DFT results

DFT (r2SCAN) run on hydrogen interstitial in a-InGaZnO4, mean over O sites bonded to 2 In + 2 Zn (remark: a learned potential made the glass; not checked against measurements) finished: energy relative to the average O site (charge +1) = -0.05 eV